According to HISS, Cd3Se2Te(010) surface (Cc) (11.4-Å-thick slab) has a calculated band gap E_g of 2.3 eV. According to PBEsol, Zn substituting for Al (8-fold site) in BaGa4Al3 (P4/mmm) (16.7% Zn doping) (remark: doubtful: the k-mesh, or the interpolation on it, may be too coarse) has an average DOS within approximately ±0.4 eV of the Fermi level of 0.254 states/eV per atom. According to HSE06, CaSn3GeO9 (C2) has a calculated band gap E_g of 3.6 eV. At the r2SCAN level, Fe7Ga (I4/mmm) shows a lattice parameter along the a axis of 4.065 Å and a lattice constant c of 11.51 Å. According to HSE06, Zn2ZrTi2SnO10 (Cm) has a formation energy from the elements of -2.5 eV atom⁻¹. According to r2SCAN, Ir substituting for Ru in B2 ruthenium monosilicide (1-in-16 replacement) has a lattice parameter along the a axis of 2.918 Å, an average of the 8 shortest interatomic distances from the doping site of 2.558 Å and a lattice volume change on a per-atom basis of 0.484 %. According to BEEF-vdW, Zn substituting for Al (next to 2 Ir and 6 Rh) in IrRh5Al6 (C2/m) (1-in-18 replacement) has an average DOS within approximately ±0.4 eV of the Fermi level of 0.299 states/eV per atom. According to r2SCAN, B substituting for Al (site 1 of 2) in In2Ga2Al3Sb7 (Imm2) (1-in-6 replacement) has a lattice parameter along the a axis of 4.388 Å, a unit-cell edge length b of 30.76 Å, a lattice constant c of 6.186 Å, an average of the 4 shortest interatomic distances from the doping site of 2.367 Å and a lattice volume change on a per-atom basis of -3.158 %.